1. bixbyite In2O3 (Ia-3, #206), Sn-on-In substitution complexed with interstitial O, charge +1, C1 symmetry, atom: the defect's O, with 1 O, 1 Sn and 1 In as neighbours: r2SCAN largest eigenvalue of the on-site force-constant matrix (all other atoms held fixed) 30.3 eV/Å², on-site IFC (intermediate axis, other atoms fixed) 16.4 eV/Å², smallest eigenvalue of the on-site force-constant matrix with all other atoms held fixed 2.54 eV/Å²